Q: What does r2SCAN give for Ba3Nb2O7 [I4/mmm]?
A: The states at the Fermi level per eV per atom of its element (Ba 5d) is 0.069, the states at the Fermi level per eV per atom of its element (Nb 4d) is 1.07 and the states at the Fermi level per eV per atom of its element (O 2p) is 0.050.

Task: estimate the r2SCAN result for CoGaWO6 [P42nm].
Answer: r2SCAN gap without the coupling 1.00 eV

Q: What does r2SCAN give for tetragonal Na₂CdOTe [P4/mmm]?
A: The computed least direct gap with spin-orbit coupling is 0.11 eV.

Q: What does r²SCAN+rVV10 shifted to the HSE06 gap give for cubic Cs₂NaPmCl₆ [Fm3̄m]?
A: The onset of direct absorption at 10 per μm is 6.63 eV, the direct absorption at 589 nm is 0.00 per μm and the efficiency of an ideal solar cell 0.5 μm thick by direct absorption is 0.0 %.